Formula  Functional  Remark  Segregation energy from the Cu lattice interior, most stable bulk site as reference (negative = stable segregation) [eV]
Al diffusion along the Σ13 (510)[001] symmetric tilt grain boundary in fcc Cu  r2SCAN  this method missed its lab check  -0.18